r2SCAN+D3(BJ) run on gold(III) chloride (P2_1/c, #14), pressure: 4 GPa finished: calculated band gap = 1.32 eV
r²SCAN run on Cu1 F6 Pb1 (P-3, #147) (remark: doubtful: it includes the strain energy of another functional's geometry) finished: enthalpy of formation = -1.94 eV atom⁻¹
r²SCAN run on WMo2ReS8, sheet, +1% uniaxial strain along a shortest lattice vector finished: a = 3.274 angstrom, cell parameter along the b axis = 11.01 angstrom, mean distance to the closest neighbouring atom = 2.393 angstrom, out-of-plane distance between the outermost atoms = 3.080 angstrom, min. S–1NN distance = 2.377 angstrom, longest S bond length in the first coordination shell = 2.421 angstrom
SevenNet-0 (machine-learned potential) run on AuRh7 (Fm-3m), -2.4% uniaxial strain along [110] finished: volume = 14.6 Å^3/atom
OFR2 run on Br6 K1 Tc1 (R-3, #148) finished: calculated band gap = 0.00 eV
GGA-PBEsol run on N5 Nb2 Ta2 V1 (P-6m2, #187) finished: enthalpy of formation = -1.34 eV atom⁻¹
LDA run on Sb2 Sn1 Te4 (R-3m, #166) finished: calculated band gap = 0.19 eV
PET-MAD-S 1.6 (machine-learned potential) run on 3R-ScCuO2, under biaxial strain of +4.5% in the (11-20) plane, other dimensions fixed finished: strain energy Es = 57.33 meV per atom, mean in-plane stress (negative in compression) = 14.31 GPa
r2SCAN+rVV10 run on Ag1 Cu2 Ni3 Sn2 (R3m, #160) (remark: doubtful: it includes the strain energy of another functional's geometry) finished: enthalpy of formation = 0.02 eV atom⁻¹
rVV10 run on coronene (C24H12) finished: lowest ω_opt(Γ) (< 0 if imaginary) = 38.81 cm^-1
GGA-PBEsol run on Ir4 Ru1 Si5 (Cmmm, #65), constrained to the RuCo4Si5 lattice finished: calculated band gap = 0.00 eV
r²SCAN run on VMoNi14 (Imm2) finished: a = 4.978 angstrom, cell parameter along the b axis = 8.064 angstrom, lattice parameter c = 8.621 angstrom, mass per unit volume = 9.294 g/cm³, mean distance to the closest neighbouring atom = 2.460 angstrom
r²SCAN run on LaPdPtGe2 (F222), F222 order (remark: doubtful: the cells may differ in a second way, such as a distortion that only some of them made, so their differences needn't come from the stated change) finished: ΔE relative to the I-4m2 configuration = 2.651 meV per atom
SevenNet-l3i5 (machine-learned potential) run on C2 In2 Nb1 Zr3 (P3m1, #156) finished: volume = 18.0 Å^3/atom
r2SCAN+D3(BJ) run on NbV2Se4Te2 (P3m1), no spin finished: calculated band gap = 0.00 eV
B1WC run on Al1 O6 Sc1 Y2 (R-3, #148) finished: calculated minimum direct band gap = 5.852 eV, median optical transition energy = 10.13 eV